cubic boron arsenide, point defect K_{B} | r²SCAN | K–As nearest-neighbour bond length for charge 0 2.43 Å | off-centre displacement of the K atom at charge 0 1.01 Å | K–As nearest-neighbour bond length for charge -1 2.50 Å | off-centre displacement of the K atom at charge -1 1.01 Å | K–As nearest-neighbour bond length for charge -2 2.56 Å | off-centre displacement of the K atom at charge -2 0.99 Å